At the GGA-PBEsol level, CoNi2Cu (P2/m) (-3.6% biaxial strain in the (010) plane) (remark: doubtful) shows an avg. in-plane stress (+ = tension) of -16.45 GPa.